First-principles data

Calculations on the (211) surface of Ti4AuAl11 [I4/mmm, #139] with r2SCAN meta-GGA yield a surface formation energy of 1.7 J/m^2.
With r2SCAN meta-GGA, we obtain for the (201) surface of ZrFe4Si2 [Pnnm, #58] a surface formation energy of 2.3 J/m^2.